First-principles data

With r2SCAN+U, we obtain for cubic Sr$_3$LaFe$_4$O$_{12}$ (space group No. 229) an O 2p orbital occupancy per atom of 5.1 and a DOS-weighted average of E − E$_F$ over occupied O 2p states of -2.96 eV. With r2SCAN+rVV10, we obtain for triclinic C$_{28}$H$_{20}$N$_2$ (space group No. 2) a C 2p orbital occupancy per atom of 2.8, a VBM-referenced center of mass of the occupied C 2p partial DOS of -5.29 eV, a H 1s orbital occupancy per atom of 0.7, a VBM-referenced center of mass of the occupied H 1s partial DOS of -6.35 eV, a N 2p orbital occupancy per atom of 3.6 and a VBM-referenced center of mass of the occupied N 2p partial DOS of -3.87 eV. With r2SCAN+U, we obtain for monoclinic Tl$_2$PuO$_2$Cl$_4$ (space group No. 12) a Pu 5f orbital occupancy per atom of 4.9, a VBM-referenced center of mass of the occupied Pu 5f partial DOS of -2.31 eV, an O 2p orbital occupancy per atom of 4.1, a VBM-referenced center of mass of the occupied O 2p partial DOS of -3.58 eV, a Cl 3p orbital occupancy per atom of 5.4 and a VBM-referenced center of mass of the occupied Cl 3p partial DOS of -1.43 eV. With DFT (r2SCAN), we obtain for monoclinic Na$_2$BiIO$_6$ (space group No. 14) an O 2p orbital occupancy per atom of 5.0 and a VBM-referenced center of mass of the occupied O 2p partial DOS of -2.56 eV. With r2SCAN+rVV10, we obtain for orthorhombic Sr$_2$ZnAs$_2$ (space group No. 36) a Zn 3d orbital occupancy per atom of 10, a VBM-referenced center of mass of the occupied Zn 3d partial DOS of -7.10 eV, an As 4s orbital occupancy per atom of 1.8, a VBM-referenced center of mass of the occupied As 4s partial DOS of -10.14 eV, an As 4p orbital occupancy per atom of 4.8 and a VBM-referenced center of mass of the occupied As 4p partial DOS of -1.78 eV. Calculations on rhombohedral MgHf$_3$Rh$_4$ (space group No. 166) with DFT (r2SCAN) yield a Hf 5d orbital occupancy per atom of 2.9, a DOS-weighted average of E − E$_F$ over occupied Hf 5d states of -3.41 eV, a Rh 4d orbital occupancy per atom of 8.4 and a DOS-weighted average of E − E$_F$ over occupied Rh 4d states of -3.33 eV. Calculations on trigonal Pt$_3$Cu$_2$ (space group No. 164) with DFT (r2SCAN) yield a Pt 5d orbital occupancy per atom of 9.0, a DOS-weighted average of E − E$_F$ over occupied Pt 5d states of -3.33 eV, a Cu 3d orbital occupancy per atom of 9.8 and a DOS-weighted average of E − E$_F$ over occupied Cu 3d states of -2.25 eV. Calculations on perovskite-type NdRh₃B with DFT (r2SCAN) yield a Nd 5d orbital occupancy per atom of 2.1, a DOS-weighted average of E − E$_F$ over occupied Nd 5d states of -2.65 eV, a Rh 4d orbital occupancy per atom of 8.3, a DOS-weighted average of E − E$_F$ over occupied Rh 4d states of -2.42 eV, a B 2p orbital occupancy per atom of 2.4 and a DOS-weighted average of E − E$_F$ over occupied B 2p states of -4.16 eV. Calculations on orthorhombic NbIr$_6$Al$_5$ (space group No. 71) with DFT (r2SCAN) yield a Nb 4d orbital occupancy per atom of 4.0, a DOS-weighted average of E − E$_F$ over occupied Nb 4d states of -4.41 eV, an Ir 5d orbital occupancy per atom of 8.1, a DOS-weighted average of E − E$_F$ over occupied Ir 5d states of -3.71 eV, an Al 3p orbital occupancy per atom of 2.2 and a DOS-weighted average of E − E$_F$ over occupied Al 3p states of -5.11 eV. With DFT (r2SCAN), we obtain for Sc4GaAlO (space group Cmcm) a Sc 3d orbital occupancy per atom of 1.7, a DOS-weighted average of E − E$_F$ over occupied Sc 3d states of -2.02 eV, a Ga 4s orbital occupancy per atom of 1.3, a DOS-weighted average of E − E$_F$ over occupied Ga 4s states of -6.36 eV, a Ga 4p orbital occupancy per atom of 2.8 and a DOS-weighted average of E − E$_F$ over occupied Ga 4p states of -1.70 eV. With r2SCAN+U, we obtain for Co3Nb(PO4)4 (space group Pm) an O 2p orbital occupancy per atom of 5.0 and a VBM-referenced center of mass of the occupied O 2p partial DOS of -4.20 eV. Calculations on orthorhombic MoP (space group No. 62) with DFT (r2SCAN) yield a Mo 4d orbital occupancy per atom of 5.4, a DOS-weighted average of E − E$_F$ over occupied Mo 4d states of -3.24 eV, a P 3p orbital occupancy per atom of 3.4 and a DOS-weighted average of E − E$_F$ over occupied P 3p states of -4.69 eV.